Computed values

Task: estimate the PET-OMat-S (machine-learned potential) result for Mg₃WO₆ (space group R3̄).
Answer: bulk modulus 129 GPa

Task: estimate the hybrid DFT (HSE06) result for the (100) surface of Ga4Al2AsSb5 (space group C2) (6.4 Å film).
Answer: calculated smallest direct gap 0.619 eV

Task: estimate the DFT (PBEsol) result for Ga₂AlP₂Sb (space group Cm).
Answer: transverse speed of sound in a polycrystal 3.142 km/s and elastic Debye temperature 366.9 K

Q: What does DFT (PBEsol) give for SrH₂F₄ (space group Fddd)?
A: The median energy of the optical transitions is 15.87 eV.